FePt3(0001) surface in P6_3/mmc, 8.9 Å thick layer
functional: TASK
largest single-site spin moment (m_max): 3.671 μB